PBE+D3(BJ) predicts that Cd4S2SeTe (Pm, #6) (at 0.5 GPa) has a volume per atom of 28.1 Å³ per atom.

vdW-DF-cx gives rutile titanium dioxide (P42/mnm, #136) an E_f of -3.32 eV atom⁻¹. When it is measured, the formation enthalpy is -218 kcal/mol (rutile).

DFT-PBE predicts that Sr3Ti2SnO9 (P-3m1, #164) has a calculated bandgap energy of 2.48 eV.

PBE0@PBE gives RbAgBrI (R3m) a calculated lowest direct band-gap energy E_dir of 4.060 eV.